DFT results

Compound & Space group & Theory & Result & measured \\
\hline
Sb2Se3 & C2/m, no. 12 & r2SCAN+rVV10 & elastic constant (C46) 4.0 GPa & - \\
Gd2Ni2O5 & P4/mmm, no. 123 & r2SCAN+U & shear modulus 57.8 GPa; Young's modulus 153 GPa; Poisson ratio 0.33; density 8.18 g/cm³; hydrostatic bulk modulus 140 GPa; universal anisotropy index 3.2 & - \\
Mg5AuIn & P4/mmm, no. 123 & DFT (r2SCAN) & states at the Fermi level per eV per atom of its element (Au 5d) 0.025; states at the Fermi level per eV per atom of its element (In 5s) 0.046; states at the Fermi level per eV per atom of its element (In 5p) 0.65 & - \\
Ti4GaC2As & P-6m2, no. 187 & DFT (r2SCAN) & volume 13.5 Å³/atom & - \\
Y5Ir2Te2 & Cmce, no. 64 & r2SCAN+rVV10 & nearest neighbours (Y–Ir) 2.87 Å; nearest neighbours (Y–Te) 3.22 Å & - \\
TlAg2RhBr6 & R-3 & r2SCAN+rVV10 shifted to the HSE06 gap & refractive index at long wavelengths 2.25; electronic permittivity 5.07; refractive index at 589 nm 2.43; birefringence at long wavelengths 0.007; birefringence at 589 nm 0.024; onset of direct absorption at 1 per μm 2.56 eV & - \\
ScCr6P4 & P-6m2, no. 187 & DFT (r2SCAN) & nearest neighbours (Cr–P) 2.35 Å; nearest neighbours (Sc–P) 2.77 Å & - \\
Ce4CO3 & R-3m, no. 166 & DFT (r2SCAN) & field gradient Vzz (C) 0.08 ×10²¹ V/m²; field gradient's asymmetry (C) 0.39 & - \\
Ca2Pt2Cu & C2/c, no. 15 & DFT (r2SCAN) & formation energy -0.80 eV/atom & - \\
CaRuO4 & Pbcn, no. 60 & DFT (r2SCAN) & elastic constant (C44) 34.4 GPa; elastic constant (C55) 52.1 GPa; elastic constant (C66) 6.1 GPa & - \\
Sr2Zn15Al2 & R-3m, no. 166 & DFT (r2SCAN) & elastic constant (C11) 148 GPa; elastic constant (C12) 41.8 GPa; elastic constant (C13) 32.2 GPa; elastic constant (C33) 158 GPa; elastic constant (C44) 54.6 GPa; elastic constant (C14) -2.4 GPa & - \\
Tutton salt Rb2Mg(SO4)2·6H2O & - & DFT (r2SCAN) & shear modulus 10.1 GPa; Young's modulus 26.8 GPa; Poisson ratio 0.33; density 2.41 g/cm³; hydrostatic bulk modulus 26.4 GPa; universal anisotropy index 0.73 & density = 2.386 g/cm³ (monoclinic, 293 K) \\